Computed values

When SnIn2ZrO6 [R32] is calculated with r2SCAN meta-GGA, the density is 6.615 g/cm³, the mean distance to the nearest neighbour is 2.085 Å, the lattice constant a is 5.770 Å, the lattice constant c is 13.99 Å and the mean distance from the Sn site to its 3 nearest neighbours is 2.293 Å.

When ordered Sn0.1Si0.4Ge0.5 [R3m] (under biaxial strain of +2% in the (0001) plane) is calculated with AM05, the density of states within about 0.2 eV of the Fermi level is 0.029 states/eV per atom.

We ran DFT (PBEsol) on ScAlN2 [P4/mmm] and found that its shear modulus (Hill average) is 177.7 GPa, its Young's modulus (Hill average) is 422.9 GPa, its elastic constant C11 is 487.7 GPa, its elastic constant C12 is 65.00 GPa and its elastic constant C13 is 133.3 GPa.

When Ti2VMoN2 [Imm2] (+1% uniaxial strain along [010]) is calculated with r2SCAN meta-GGA, the volume is 12 Å³ per atom.

When delafossite AlAuO2 [R-3m] is calculated with DFT (PBE), the hole mass (harmonic mean over directions) is 0.455 m_e, the shear modulus (Hill average) is 72.00 GPa, the Young's modulus (Hill average) is 189.3 GPa, the elastic constant C11 is 289.4 GPa and the elastic constant C12 is 90.21 GPa.

We ran r2SCAN meta-GGA on Cd3SSe2 [R3] (under biaxial strain of +1% in the (0001) plane) and found that its strain normal to the (0001) plane is -0.918 %.

We ran rev-vdW-DF2 on Mo2W2SeTe7 [P3m1] (under biaxial strain of -1% in the (0001) plane) and found that its energy relative to the unstrained cell is 2.695 meV/atom and its mean in-plane stress, positive in tension is -1.630 GPa.

When zeta′-GaAg2 (at p = 3 GPa) is calculated with DFT (PBEsol), the lattice constant a is 7.565 Å, the lattice constant c is 2.876 Å, the density is 9.977 g/cm³, the mean distance to the nearest neighbour is 2.684 Å, the shortest distance from Ag to its first shell of neighbours is 2.641 Å and the longest distance from Ag to its first shell of neighbours is 2.929 Å.

When H2InFeO4 [Pm] is calculated with HSE06 hybrid DFT, the computed band gap is 3.5 eV.

We ran DFT (PBEsol) on SrKCO3F [P-6m2] (+0.75% axial strain in the [0001] direction) (remark: doubtful) and found that its hole mass (harmonic mean over directions) is 1.790 m_e.

When SnAlCuMn [P4mm] ((001) biaxial strain, ε∥ = +3.6%, ε⊥ = 0) is calculated with DFT (PBEsol), the net moment is 0.0 μB per atom.

We ran CHGNet 0.3.0 (machine-learned potential) on VLi8O6 [R-3] (under biaxial strain of +0.75% in the (0001) plane) and found that its volume is 9 Å³ per atom.

We ran DFT (PBEsol) on GeSn2N4 [I-42d] (remark: doubtful: it includes the strain energy of another functional's geometry) and found that its energy of formation is 0.1 eV per atom.

When Co2MnCs3F9 [P63/mmc] is calculated with PBE+U, the energy of formation is -2.8 eV per atom.

When Zn3Mn2Ca [P6/mmm] is calculated with DFT (PBE), the lattice constant a is 9.298 Å and the lattice constant c is 4.301 Å.

We ran DFT (PBE) on WZrMn2O8 [Amm2] and found that its energy of formation is -2.1 eV per atom.